Within RPBE, the v_Al–Zr_Al center in face-centered cubic Al (at the global minimum of its migration energy profile) (remark: the same calculation in PBEsol missed its lab check) is found to have a lowest principal value of the elastic dipole (positive if it expands the crystal) of 0.6 eV, a middle principal value of the elastic dipole (positive if it expands the crystal) of 1.3 eV and a highest principal value of the elastic dipole (positive if it expands the crystal) of 1.3 eV.